Task: estimate the r2SCAN+rVV10 result for 2H-MoS₂:Re (P63/mmc, [Re] = 5.8×10²⁰ cm⁻³, 3.12% of Mo sites) (bulk layered structure, periodic neutral dopants, host r2SCAN+rVV10 lattice, Wyckoff site symmetry -6m2) (remark: not checked against measurements).
Answer: ⟨dNN⟩ around Re 2.385 Å, off-site displacement of the rhenium atom 0.00 Å and avg. NN bond length of the replaced host atom (undoped) 2.405 Å